compound & space group & theory & result \\
\hline
GaPt$_2$Ti$_2$Sb & I$\bar{4}$2d & r2SCAN meta-GGA & mean phonon frequency ⟨ω⟩ for Ti atoms 240 cm-1; mean phonon frequency ⟨ω⟩ for Pt atoms 123 cm-1; mean phonon frequency ⟨ω⟩ for Ga atoms 171 cm-1; mean phonon frequency ⟨ω⟩ for Sb atoms 158 cm-1 \\
Lu2Ru2O7 & Fd-3m & r2SCAN meta-GGA & phonon band center 349 cm-1; Θ$_D$ from the first moment of the phonon DOS 670 K; largest gap in the phonon spectrum 20 cm-1; vibrational zero-point energy 64.9 meV/atom; isochoric specific heat capacity (298 K) 0.318 kJ/(kg K) \\
Al$_2$Ca$_5$Sb$_6$ & Pbam & r2SCAN+rVV10 & mean phonon frequency ⟨ω⟩ for Ca atoms 157 cm-1; mean phonon frequency ⟨ω⟩ for Al atoms 248 cm-1; mean phonon frequency ⟨ω⟩ for Sb atoms 105 cm-1 \\
CrScO$_4$ & Fddd & r2SCAN+U & mean phonon frequency ⟨ω⟩ for Sc atoms 227 cm-1; mean phonon frequency ⟨ω⟩ for Cr atoms 395 cm-1; mean phonon frequency ⟨ω⟩ for O atoms 417 cm-1 \\